the gas-phase dissociative ionization e⁻ + YH(OiPr)2 → Y(OiPr)2⁺ + H + 2 e⁻ was studied in r2SCAN-D4//ωB97X-D3(BJ) (remark: not checked against measurements), where its thermochemical threshold energy at 0 K equals 8.07 eV.
the gas-phase dissociative ionization e⁻ + MgCp(NCO) → MgCp⁺ + NCO + 2 e⁻ was studied in CCSD(T)//ωB97X-D3(BJ) (remark: not checked against measurements), where its thermochemical threshold energy at 0 K equals 11.51 eV.
Within ωB97M-V//ωB97X-D3(BJ), the gas-phase dissociative electron attachment e⁻ + GeF(hmds) → Ge(hmds)⁻ + F (hmds: bis(trimethylsilyl)amido) (remark: not checked against measurements) is found to have a thermochemical threshold energy at 0 K of 4.79 eV.
Within B2GP-PLYP-D3(BJ)//ωB97X-D3(BJ), the gas-phase dissociative ionization e⁻ + La(OH)(OiPr)2 → La(OiPr)2 + OH⁺ + 2 e⁻ (remark: not checked against measurements) is found to have a thermochemical threshold energy at 0 K of 17.99 eV.
the gas-phase dissociative electron attachment e⁻ + Mg(OH)(hfac) → Mg(hfac)⁻ + OH (hfac: hexafluoroacetylacetonato) was studied in r2SCAN-D4//ωB97X-D3(BJ) (remark: not checked against measurements; a ground state's spin is unsure), where its thermochemical threshold energy at 0 K equals 2.74 eV.
the gas-phase dissociative ionization e⁻ + Ga(NMe2)3 → Ga(NMe2)2 + NMe2⁺ (rearranged) + 2 e⁻ was studied in PBE0-D3(BJ)//ωB97X-D3(BJ) (remark: not checked against measurements), where its thermochemical threshold energy at 0 K equals 8.89 eV.
Within CCSD(T)//ωB97X-D3(BJ), the electron-induced fragmentation of a free AlH(NiPr2) molecule into AlH + NiPr2⁺ + 2e⁻ with the ion in a rearranged structure (remark: not checked against measurements) is found to have a thermochemical threshold energy at 0 K of 7.11 eV.
Within CCSD(T)//ωB97X-D3(BJ), e + NbF5(NH3) → NH3 + NbF5+ + 2e (dissociative ionization, gas phase) (remark: not checked against measurements) is found to have a thermochemical threshold energy at 0 K of 14.51 eV.
the gas-phase dissociative ionization e⁻ + La(NH2)(OEt)2 → La(OEt)2⁺ + NH2 + 2 e⁻ was studied in CCSD(T)//ωB97X-D3(BJ) (remark: not checked against measurements), where its thermochemical threshold energy at 0 K equals 8.56 eV.
the gas-phase ion-pair formation e⁻ + VH(OEt)3 → VH(OEt)2⁻ + OEt⁺ (rearranged) + e⁻ was studied in ωB97M-V//ωB97X-D3(BJ) (remark: not checked against measurements), where its thermochemical threshold energy at 0 K equals 8.68 eV.